formula, symmetry, system, method, result
hafnon (HfSiO₄), -, "defect pair of antisite Si on the Hf sublattice and F replacing O (SiHf–FO), C1 geometry, q = 0", DFT (r2SCAN), F-Si bond distance at the defect site 1.621 angstrom; net spin magnetic moment 1 μ_B
4H-SiC, P63mc, "F on C's site next to Ge on Si's site, 4H polytype, charge -1, C1 symmetry", HSE06 at r²SCAN's lattice, F-Si bond distance at the defect site 1.629 angstrom